| Crystal | Symmetry | System | Theory | Remark | Result |
|---|---|---|---|---|---|
| Sr2P6O17 | P21, no. 4 | vacant O site, site 2a at 0.46 0.52 0.56 | HSE | further charges may be stable | transition level above valence band (+2/0) 2.67 eV; transition level below conduction band (+2/0) 4.82 eV |
| ScGeSi (Si fraction 0.267) | Cmcm, no. 63 | configurationally random alloy | r²SCAN | - | mean nearest neighbour distances (Sc–Ge) 2.85 Å; mean nearest neighbour distances (Sc–Si) 2.84 Å; mean nearest neighbour distances (Ge–Ge) 2.60 Å; mean nearest neighbour distances (Ge–Si) 2.53 Å; mean nearest neighbour distances (Si–Si) 2.46 Å |
| SnCd2SiP4 | I-4, no. 82 | substitutional As on the Si site | r2SCAN with HSE06 band edges | - | transition level above valence band (+1/0) 1.36 eV; transition level below conduction band (+1/0) 0.59 eV; transition level above valence band (0/-1) 1.71 eV; transition level below conduction band (0/-1) 0.24 eV |
| PrMn4Al8 | I4/mmm | (110) surface, ending in half a plane of PrMn2 over 2 Al | r²SCAN | - | surface energy 1.70 J/m2 |